Computed values

Calculations on one Mo atom on suspended single-layer 1H-MoS₂ with two adjacent S2 double vacancies, each an empty column with RPBE on r2SCAN+rVV10 geometries (remark: the same calculation in r2SCAN+rVV10 missed its lab check) yield an energy relative to the free atom (at the transition state for passing through) of -2.59 eV and an energy relative to an adatom on the pristine sheet (at the transition state for passing through) of -1.77 eV.

With r2SCAN+rVV10, we obtain for single Zr atom on free-standing ML 1H-MoTe₂ with one empty Te column (remark: this method missed its lab check) an energy relative to the free atom (at the transition state for passing through) of -5.10 eV, an energy relative to bulk Zr (at the transition state for passing through) of 0.86 eV and an energy relative to an adatom on the pristine sheet (at the transition state for passing through) of -2.86 eV.